| crystal | symmetry | system | theory | remark | result |
|---|---|---|---|---|---|
| LuAuAl | P-62m, No. 189 | r2SCAN structure | HSE06 + Boltzmann transport with a constant mean free path | the same calculation in r2SCAN missed its lab check; so anisotropic that a polycrystal's value can lie far from the mean | Hall carrier density at 295 K from the absolute value of the average Hall coefficient 1.36 ×10²² cm⁻³; μ_Hall/ℓ (T = 295 K, MFP ℓ in nm) 2.79 cm²/Vs |
| Ca3Ni7B2 | R-3m, No. 166 | r2SCAN structure | LAK + Boltzmann transport with a constant mean free path | the same calculation in r2SCAN missed its lab check; so anisotropic that a polycrystal's value can lie far from the mean | Hall carrier density at 295 K from the absolute value of the average Hall coefficient 0.642 ×10²² cm⁻³; μ_Hall/ℓ (T = 295 K, MFP ℓ in nm) 2.42 cm²/Vs |
| β-ZrSi | Cmcm | r2SCAN structure, axes c < a < b | PBEsol + Boltzmann transport with a constant mean free path | the same calculation in r2SCAN missed its lab check | Hall carrier density at 295 K from the absolute value of the average Hall coefficient 0.601 ×10²² cm⁻³; μ_Hall/ℓ (T = 295 K, MFP ℓ in nm) 4.52 cm²/Vs |
| BaAu5 | P6/mmm, No. 191 | r2SCAN structure | PBEsol + Boltzmann transport with a constant mean free path | the same calculation in r2SCAN missed its lab check; so anisotropic that a polycrystal's value can lie far from the mean | Hall carrier density at 295 K from the absolute value of the average Hall coefficient 4.97 ×10²² cm⁻³; μ_Hall/ℓ (T = 295 K, MFP ℓ in nm) 0.954 cm²/Vs |
| SrCu4As2 | R-3m | r2SCAN structure | PBEsol + Boltzmann transport with a constant mean free path | the same calculation in r2SCAN missed its lab check | Hall carrier density at 295 K from the absolute value of the average Hall coefficient 4.78 ×10²² cm⁻³; μ_Hall/ℓ (T = 295 K, MFP ℓ in nm) 0.502 cm²/Vs |
| A15 V3As | Pm-3n, No. 223 | r2SCAN structure | r²SCAN+SOC + Boltzmann transport with a constant mean free path | the same calculation in r2SCAN missed its lab check | Hall carrier density at 295 K from the absolute value of the average Hall coefficient 0.823 ×10²² cm⁻³; μ_Hall/ℓ (T = 295 K, MFP ℓ in nm) 3.09 cm²/Vs |
| LuSi | Cmcm | r2SCAN structure, axes c < a < b | PBEsol + Boltzmann transport with a constant mean free path | the same calculation in r2SCAN missed its lab check; so anisotropic that a polycrystal's value can lie far from the mean | Hall carrier density at 295 K from the absolute value of the average Hall coefficient 26.3 ×10²² cm⁻³; μ_Hall/ℓ (T = 295 K, MFP ℓ in nm) 0.151 cm²/Vs |
| I (iodine) | Immm, No. 71 | r2SCAN structure, axes a < b < c | r²SCAN+SOC + Boltzmann transport with a constant mean free path | the same calculation in r2SCAN missed its lab check; without dispersion, so weakly bound layers or chains may lie too far apart; the lattice has imaginary phonons at 295 K in one or more functionals; so anisotropic that a polycrystal's value can lie far from the mean; numerically unsure, as it hardly conducts in one direction | Hall carrier density at 295 K from the absolute value of the average Hall coefficient 1.45 ×10²² cm⁻³ |
| Bi9I2 | P21/m | r2SCAN structure, axes b < a < c | r²SCAN+SOC + Boltzmann transport with a constant mean free path | the same calculation in r2SCAN missed its lab check; without dispersion, so weakly bound layers or chains may lie too far apart; the mean Hall coefficient's sign depends on the scattering that is assumed; so anisotropic that a polycrystal's value can lie far from the mean | Hall carrier density at 295 K from the absolute value of the average Hall coefficient 0.212 ×10²² cm⁻³; μ_Hall/ℓ (T = 295 K, MFP ℓ in nm) 4.66 cm²/Vs |
| La2Rh3Si5 | Ibam | r2SCAN structure, axes c < a < b | r²SCAN+SOC + Boltzmann transport with a constant mean free path | the same calculation in r2SCAN missed its lab check | Hall carrier density at 295 K from the absolute value of the average Hall coefficient 1.51 ×10²² cm⁻³; μ_Hall/ℓ (T = 295 K, MFP ℓ in nm) 1.59 cm²/Vs |
| YPdGe | Imm2, No. 44 | r2SCAN structure, axes a < c < b | HSE06 + Boltzmann transport with a constant mean free path | the same calculation in r2SCAN missed its lab check; so anisotropic that a polycrystal's value can lie far from the mean | Hall carrier density at 295 K from the absolute value of the average Hall coefficient 1.52 ×10²² cm⁻³; μ_Hall/ℓ (T = 295 K, MFP ℓ in nm) 1.56 cm²/Vs |
| Zr3Al2 | P42/mnm | r2SCAN structure | HSE06 + Boltzmann transport with a constant mean free path | the same calculation in r2SCAN missed its lab check; so anisotropic that a polycrystal's value can lie far from the mean | Hall carrier density at 295 K from the absolute value of the average Hall coefficient 2.09 ×10²² cm⁻³; μ_Hall/ℓ (T = 295 K, MFP ℓ in nm) 1.73 cm²/Vs |